Computed values

| Crystal | System | Method | Remark | Result |
|---|---|---|---|---|
| chlorinated monoclinic HfO2(-111) surface with 2.3 terminal and 6.9 bridging Cl atoms per nm² | tricarbonyl(2,3-dimethylbutadiene)ruthenium adsorbed, cell footprint 1.31 nm² | r²SCAN+rVV10 | includes the strain of a crowded layer | change in the cell's dipole moment on adsorption (positive if its positive end points outward) 0.05 e Å; adsorption-energy ZPE correction 0.02 eV; entropy of adsorption in the harmonic approximation at 250 °C and 1 bar -195 J/(mol K) |
| a-WO3 surface (4.1 OH nm⁻²) representing the native oxide of tungsten | H2O adsorbed on a full inhibitor layer of 3-hexyne (bound by hexyne + H* → C6H11*; 2.7 per nm²), cell footprint 1.46 nm² | r²SCAN+rVV10 | one patch of a glass that a learned potential made | change in the cell's dipole moment on adsorption (positive if its positive end points outward) -0.11 e Å; adsorption-energy ZPE correction 0.08 eV; entropy of adsorption in the harmonic approximation at 250 °C and 1 bar -133 J/(mol K) |
| TiN(111) terminated by a full O overlayer where the next N plane would sit, with one H per three O | bis(acetylacetonato)dioxomolybdenum adsorbed, cell footprint 1.62 nm² | r²SCAN+rVV10 | includes a rearrangement of the surface | change in the cell's dipole moment on adsorption (positive if its positive end points outward) 0.19 e Å; work-function shift on adsorption -0.21 eV; adsorption-energy ZPE correction 0.02 eV; entropy of adsorption in the harmonic approximation at 250 °C and 1 bar -243 J/(mol K) |
| disordered RuO2 on Ru(0001) with an OH density of 3.8 nm⁻² (ruthenium native-oxide model) | MoO2Br2 adsorbed, cell footprint 1.57 nm² | r²SCAN+rVV10 | includes a change of the surface's moments; one patch of a glass that a learned potential made; the adsorbed molecule has a nearly broken bond | change in the cell's dipole moment on adsorption (positive if its positive end points outward) -0.25 e Å; work-function shift on adsorption 0.30 eV; adsorption-energy ZPE correction 0.04 eV; entropy of adsorption in the harmonic approximation at 250 °C and 1 bar -207 J/(mol K) |